Q: What does DFT-PBEsol give for Ti2VC3 (space group Immm) (-0.5% biaxial strain in the (100) plane)?
A: The cell volume per atom is 9.4 Å³ per atom.

Task: estimate the SevenNet-0+D3(BJ) (machine-learned potential) result for ordered Sb2Se0.5Te2.5 (space group P1) (under biaxial strain of +1% in the (010) plane).
Answer: strain energy 0.752 meV atom⁻¹ and average in-plane stress (tensile positive) 0.375 GPa

Q: What does DFT-PBEsol give for Li4MoCrO8 (space group Amm2) (-2.4% strain applied along the [010] axis)?
A: The lattice constant a is 6.295 Å, the b-axis length is 5.667 Å, the cell length c is 8.639 Å, the density is 3.273 g/cm3, the average nearest-neighbour interatomic distance is 1.785 Å and the distance from oxygen to the closest atom in its first coordination shell is 1.641 Å.

Task: estimate the DFT-PBE result for chalcopyrite CuGaS2 (space group I-42d).
Answer: orientationally averaged effective hole mass (harmonic average) 0.302 m_e
When it is measured, the hole mass is 0.69 m_e (chalcopyrite).

Q: What does PBE+D3(BJ) give for GeSSe (space group P3m1) (-1.6% biaxial strain in the (0001) plane) (remark: without LO-TO splitting)?
A: The highest-frequency Γ mode without LO–TO splitting is 360 cm-1.

Q: What does DFT-r2SCAN give for Zn3SeTe2 (space group P3m1) (under biaxial strain of +1% in the (0001) plane)?
A: The conduction-band effective mass is 0.13 m_e.

Q: What does DFT-PBE give for a 2D sheet of RuOCl2 (both in-plane lattice constants changed by +2%)?
A: The average DOS within approximately ±0.2 eV of the Fermi level is 0.287 states/eV per atom, the strain energy is 11.86 meV atom⁻¹ and the avg. in-plane σ2D (tension > 0) is 2.903 N/m.

Q: What does PBE+D3 give for CdZn5O6 (space group P3m1)?
A: The calculated minimum vertical band gap is 0.310 eV.

Task: estimate the DFT-PBE result for TiW (space group Cmmm) (+2% biaxial strain in the (001) plane, other dimensions held).
Answer: average DOS within approximately ±0.2 eV of the Fermi level 1.376 states/eV per atom and Fermi velocity averaged over the Fermi surface 4.020 10⁵ m/s

Task: estimate the GFN1-xTB (tight binding) result for ordered InP0.25As0.75 (space group R3m).
Answer: elastic tensor component C44 13.24 GPa, isotropic Poisson ratio (VRH) 0.371, Vickers hardness HV from an empirical formula 2.394 GPa, polycrystalline longitudinal elastic wave velocity vl 3.792 km s⁻¹, transverse wave speed cT in a polycrystalline solid 1.719 km s⁻¹ and Debye temperature derived from elastic moduli 190.8 K

Task: estimate the EAM (force field) result for CuAl4 (space group R-3m).
Answer: B0 86 GPa

Q: What does PW91 give for SnSi2 (space group P-3m1)?
A: The average DOS within approximately ±0.2 eV of the Fermi level is 0.279 states/eV per atom.

Task: estimate the DFT-PBEsol result for ordered Cd0.25Hg0.75Te (space group P-4m2) (+4.5% shear deformation between [100] and [001]).
Answer: strain energy 4.000 meV atom⁻¹ and τ_shear 0.879 GPa

Task: estimate the PBEsol+D3(BJ)+SOC result for ordered In0.75Ga0.25Se0.5S0.5 (space group P3m1) (under 1.5 GPa pressure).
Answer: calculated minimum vertical band gap 0.500 eV

Q: What does DFT-PBEsol give for NiCuAl (space group P3m1) (under biaxial strain of +2.4% in the (10-10) plane)?
A: The cell length c is 6.103 Å, the density is 6.682 g/cm3, the average nearest-neighbour interatomic distance is 2.484 Å, the distance from copper to the closest atom in its first coordination shell is 2.542 Å, the longest Cu bond length in the first coordination shell is 2.711 Å and the εzz (z normal to the (10-10) plane) is -2.254 %.

Q: What does DFT-r2SCAN give for wurtzite BeSe (space group P63mc)?
A: The density is 4.230 g/cm3, the average nearest-neighbour interatomic distance is 2.236 Å, the lattice constant a is 3.643 Å, the cell length c is 6.010 Å and the shortest Be nearest-neighbor distance is 2.236 Å.
In the lab, BeSe (sphalerite, F-43m) shows a density of 4.315 g/cm³.

Task: estimate the DFT-PBEsol result for ZrNbO4 (space group P21/m).
Answer: density 6.406 g/cm3, average nearest-neighbour interatomic distance 2.045 Å, lattice constant a 6.139 Å, b-axis length 3.544 Å, cell length c 6.299 Å and conventional unit-cell parameter β 110.2 deg

Q: What does DFT-PBEsol give for HfZrTiN3 (space group P3m1) (+2.4% uniaxial strain along [11-20])?
A: The average DOS within approximately ±0.2 eV of the Fermi level is 0.346 states/eV per atom, the strain energy is 7.087 meV atom⁻¹ and the σ (uniaxial, tension positive) is 8.848 GPa.

Task: estimate the rSCAN result for GeTi3C3Sn (space group Pmmm).
Answer: average DOS within approximately ±0.2 eV of the Fermi level 0.230 states/eV per atom

Task: estimate the DFT-PBEsol result for YInF6 (space group P4/mmm) (-0.75% biaxial strain in the (110) plane) (remark: doubtful).
Answer: orientationally averaged effective hole mass (harmonic average) 3.468 m_e

Q: What does DFT-PBEsol give for Mn3Ge (space group P63/mmc)?
A: The magnetization M is 1.10 μ_B/atom.
Experiment gives Mn3Ge (D0_22, I4/mmm) a saturation moment per atom of 0.23 μB (298 K, composition Mn3.4Ge).

Task: estimate the DFT-PBEsol result for ordered Cd0.5Hg0.5Se (space group P-4m2).
Answer: GH 14.63 GPa, Young's modulus (Voigt–Reuss–Hill average) 40.11 GPa, elastic tensor component C11 76.71 GPa, elastic tensor component C12 32.71 GPa, elastic tensor component C13 46.37 GPa and elastic tensor component C33 62.07 GPa

Q: What does PET-OMAD-S (machine-learned potential) give for ordered Hf0.6Zr0.4N (space group R-3m) (-1% strain applied along the [1-100] axis)?
A: The strain energy is 1.167 meV atom⁻¹ and the σ (uniaxial, tension positive) is -3.203 GPa.

Q: What does DFT-PBEsol give for ordered Mg0.5Zn0.5Bi2O6 (space group Pm) (under biaxial strain of +1.6% in the (001) plane)?
A: The strain energy is 4.148 meV atom⁻¹ and the average in-plane stress (tensile positive) is 3.014 GPa.

Q: What does DFT-PBE give for Ti2N2O (space group Cmc21) (remark: without LO-TO splitting)?
A: The highest-frequency Γ mode without LO–TO splitting is 847 cm-1.

Q: What does DFT-PBE give for Hg (space group C2/m)?
A: The lattice constant a is 6.187 Å and the conventional unit-cell parameter β is 104.2 deg.

Q: What does HSE06@PBE give for B2NP (space group Amm2) (under 2 GPa pressure)?
A: The calculated minimum vertical band gap is 1.697 eV.

Task: estimate the DFT-PBE result for Li2SbNbO6 (space group R-3).
Answer: orientationally averaged effective hole mass (harmonic average) 2.314 m_e

Task: estimate the HSE06@PBE result for beta-silicon nitride (under biaxial strain of +2% in the (10-10) plane).
Answer: calculated bandgap energy 5.32 eV
Measurements on unstrained Si3N4 (amorphous) find a band gap of 5.0 eV (stoichiometric).

Q: What does DFT-PBEsol give for CoNiB2 (space group P21/m) (under uniaxial strain of -2.4% in the [001] direction, other dimensions fixed) (remark: doubtful)?
A: The strain energy is 7.305 meV atom⁻¹.

Task: estimate the rev-vdW-DF2 result for HfNbCN (space group P4/mmm).
Answer: Debye temperature derived from elastic moduli 606.3 K

Task: estimate the DFT-PBEsol result for NbW2MoS8 (space group P-6m2) (remark: doubtful: it includes the strain energy of another functional's geometry).
Answer: ΔHf -0.98 eV/atom